According to PBE against the same mixture, Cs2CuVS4 (space group Fddd) (compare: mixture) has an energy in PBE above the mixture of its competing phases of -27 meV per atom.

At the PBE against the same mixture level, SmBi3 (space group Pm-3m) (compare: mixture) shows an energy in PBE above the mixture of its competing phases of 62 meV per atom.